Calculated properties

With r²SCAN, we obtain for Ho2CrS4 in Pca21 a shortest Cr–S distance of 2.43 Å and a shortest Ho–S distance of 2.65 Å.

With r²SCAN+U shifted to the HSE06 gap, we obtain for monoclinic lithium nickel iron oxide (Li5Ni4FeO10) in C2/m a calculated absorption onset energy minus bandgap of 0.46 eV, a photon energy at which the direct absorption coefficient reaches 10 μm⁻¹ of 2.60 eV, an absorption coefficient at 589 nm from direct transitions of 0.00 per μm and a photovoltaic efficiency limit of a 0.5 μm film from direct optical transitions of 11.4 %.

With r²SCAN, we obtain for Ca3PuS4 in P4/mmm an E_f of -2.36 eV per atom.

With HSE, we obtain for cubic Ca3Mo2Si3O12 in Ia-3d a calculated smallest valence-to-conduction band separation at the same k-point of 3.44 eV.

With r²SCAN, we obtain for tetragonal HgMn(SCN)4 in I-4 a S quadrupolar coupling constant CQ (absolute value) of 32.4 MHz and a highest zero-field quadrupole resonance frequency of the S nuclei of 17.6 MHz.

Calculations on tetragonal bismuth indium sulfide (BiIn2S4) in P4/nnc with r²SCAN+rVV10 yield a hydrostatic pressure coefficient of the energy gap of -2.2 meV/GPa, a calculated band-gap deformation potential dE_g/d ln V of 0.05 eV, a calculated volume deformation potential of the minimum direct band gap of -0.95 eV and a bulk modulus of 21.5 GPa.

With r²SCAN, we obtain for orthorhombic Ca3BCNCl2 in Pnma an occupation n_3p per Cl atom of 5.8 and a VBM-referenced center of mass of the occupied Cl 3p partial DOS of -4.72 eV.

With r²SCAN+rVV10, we obtain for trigonal calcium manganese telluride (CaMnTe2) in P-3m1 a Pugh's ductility index (B/G) of 1.78, a longitudinal sound velocity vL of 4.05 km/s, a transverse sound velocity of 2.29 km/s, a vm of 2.55 km/s, a θ_Debye of 250 K and a κph,min of 0.52 W/m·K.

Calculations on Ba2BiScS5 in Cmc21 with r²SCAN+rVV10 yield a Vzz(Bi) of -23.3 ×10²¹ V/m², a bismuth electric field gradient (EFG) asymmetry parameter of 0.87, a Bi quadrupolar coupling constant CQ (absolute value) of 238 MHz, a highest zero-field quadrupole resonance frequency of the Bi nuclei of 37.1 MHz, a Vzz(Sc) of -2.48 ×10²¹ V/m² and a scandium electric field gradient (EFG) asymmetry parameter of 1.

With r²SCAN+U+rVV10, we obtain for monoclinic cesium lead cobalt bromide (Cs2PbCoBr6) in C2/m a Vzz(Co) of 7.77 ×10²¹ V/m², a cobalt electric field gradient (EFG) asymmetry parameter of 0.07, a Co quadrupolar coupling constant CQ (absolute value) of 78.9 MHz and a highest zero-field quadrupole resonance frequency of the Co nuclei of 16.9 MHz.

Calculations on tetragonal ScAg2 intermetallic in I4/mmm with r²SCAN yield a V/N of 18.6 Å3/atom.

With r²SCAN+U, we obtain for orthorhombic CaCr2O(PO4)2 in Pnma an energy above the convex hull of 0.0 meV/atom and a crystal density of 3.57 g cm⁻³.

With r²SCAN+U, we obtain for rhombohedral NiSc2GeO6 in R3 a CBM effective mass of 10.00 m0.

Calculations on Y4Ru3 in I-43m with r²SCAN yield an occupation n_4d per Y atom of 2.0, an occupied Y 4d band center relative to the Fermi level of -1.91 eV, an occupation n_4d per Ru atom of 7.6 and an occupied Ru 4d band center relative to the Fermi level of -1.69 eV.

With r²SCAN+rVV10, we obtain for orthorhombic CdSbCl in Ima2 a shortest Cd–Cl distance of 2.60 Å and a shortest Cd–Sb distance of 2.74 Å.

Calculations on Y5Zn2Sn in I4/mcm with r²SCAN yield a ρλ along the worst axis of 63.9 ×10⁻¹⁶ Ω m².

Calculations on orthorhombic cesium silver iodide (CsAg2I3) in Pnma with r²SCAN+rVV10 yield a C44 of 9.7 GPa, a C55 of 7.5 GPa and a C66 of 7.0 GPa.

With r²SCAN, we obtain for tetragonal Y5GaAl2 intermetallic in I4/mcm a d ln M/d ln V of 1.73 and a bulk modulus of 55.2 GPa.

Calculations on monoclinic SrTi(PO4)2 in C2/c with r²SCAN yield a me* along b of 1.5 m0 and an electron effective mass m* along a direction tilted 11° from the reciprocal axis a* of 38 m0.

Calculations on tetragonal Sc4Ir3Zn intermetallic in I4/mmm with r²SCAN yield a color coordinate L* of 72, a redness (a*) of 9, a yellowness (b*) of 12 and a C* of 15.

With HSE, we obtain for monoclinic potassium thorium sulfide (K2ThS3) in C2/m a calculated smallest valence-to-conduction band separation at the same k-point of 3.96 eV, a calculated band gap with SOC of 3.92 eV and a calculated minimum direct band gap with spin-orbit coupling of 3.93 eV.

Calculations on tetragonal Y2Rh3PtGa4 intermetallic in P-4m2 with r²SCAN yield a V/N of 17.8 Å3/atom.

With r²SCAN, we obtain for Y3Zn3Al2 in Cmcm a Vzz(Al) of 1.31 ×10²¹ V/m², an aluminum electric field gradient (EFG) asymmetry parameter of 0.68, an Al quadrupolar coupling constant CQ (absolute value) of 4.65 MHz and a highest zero-field quadrupole resonance frequency of the Al nuclei of 1.30 MHz.

With r²SCAN, we obtain for the 121Sb Mössbauer spectrum of HfTiSb in P4/nmm an antimony isomer shift referenced to InSb of 2.68 mm/s, an antimony nuclear quadrupole coupling e²Qq of -0.26 mm/s, a Vzz(Sb) of 0.60 ×10²¹ V/m² and an antimony electric field gradient (EFG) asymmetry parameter of 0.00.